LaCuMg<sub>2</sub>Se<sub>4</sub> (lanthanum copper magnesium selenide) (space group Cmcm) by r2SCAN shifted to the HSE06 gap -> calculated onset above band gap 0.67 eV, onset of direct absorption at 10 per μm 3.04 eV, direct absorption at 589 nm 0.00 per μm, efficiency of an ideal solar cell 0.5 μm thick by direct absorption 10.1 %
FeMn<sub>2</sub>Na<sub>2</sub>O<sub>12</sub>P<sub>3</sub> (space group C2) by r2SCAN+U -> magnetisation 0.26 T
intermetallic Ti<sub>5</sub>Mn<sub>2</sub>Ga (space group I4/mmm) by r2SCAN -> field gradient Vzz (Mn) 1.92 ×10²¹ V/m², field gradient's asymmetry (Mn) 0.00, quadrupole coupling size (Mn) 15.3 MHz, highest NQR line (Mn) 4.59 MHz, field gradient Vzz (Ga) 4.08 ×10²¹ V/m², field gradient's asymmetry (Ga) 0.00
C<sub>8</sub>H<sub>8</sub>EuNO<sub>9</sub> (space group P-1) by r2SCAN+rVV10 -> effective density of valence states at 300 K 5.4e+20 per cm³, distance to the next valence band of its spin 0.02 eV, distance to the valence top of the other spin 0.05 eV
intermetallic LaMgNiGa<sub>2</sub> (space group Imm2) by r2SCAN -> formation energy -0.5 eV/atom
TlBe<sub>2</sub>WF<sub>8</sub> (thallium beryllium tungsten fluoride) (space group R-3) by HSE06 -> calculated band gap 3.5 eV
Ca<sub>3</sub>Cu<sub>3</sub>O<sub>16</sub>P<sub>4</sub> (space group P2<sub>1</sub>/c) by r2SCAN -> effective density of valence states at 300 K 3.5e+20 per cm³, distance to the next valence band of its spin 0.00 eV, distance to the valence top of the other spin 0.36 eV
intermetallic MgNb<sub>2</sub>Rh<sub>3</sub>Bi<sub>3</sub> (space group Cc) by r2SCAN -> gap slope with pressure 4.7 meV/GPa, calculated gap slope with log volume -0.62 eV, calculated least direct gap slope with log volume -0.70 eV, hydrostatic bulk modulus 131 GPa
B<sub>4</sub>CaO<sub>12</sub>Sc<sub>3</sub> (space group R32) by r2SCAN -> elastic constant (C11) 275 GPa, elastic constant (C12) 131 GPa, elastic constant (C13) 92.1 GPa, elastic constant (C33) 158 GPa, elastic constant (C44) 43.9 GPa, elastic constant (C14) 28.7 GPa
intermetallic Sc<sub>3</sub>MgPd<sub>2</sub> (space group P4/mmm) by r2SCAN -> states at the Fermi level 0.63 per eV per atom
FIn<sub>3</sub>O<sub>4</sub> (space group Cc) by r2SCAN shifted to the HSE06 gap -> refractive index at 589 nm (perpendicular to the bc plane) 1.94, refractive index at 589 nm (along b) 1.98, refractive index at 589 nm (along c) 1.99
ScCo4Ge2 (space group P42/mnm) by r2SCAN -> resistivity times mean free path along worst axis 21.0 ×10⁻¹⁶ Ω m², spin polarisation of current 73 %